Formula, System, Functional, Remark, Energy of the adsorbed products relative to the separated reactants [eV]
clean Pt(111), "reaction Hf(MeCp)2Me2 → C14H19Hf* + H* (by C-H scission; Hf(MeCp)2Me2 = dimethylbis(methylcyclopentadienyl)hafnium), 1.07 nm² supercell", optB88-vdW//r2SCAN+rVV10, not checked against measurements; its electronic state is in doubt, -1.96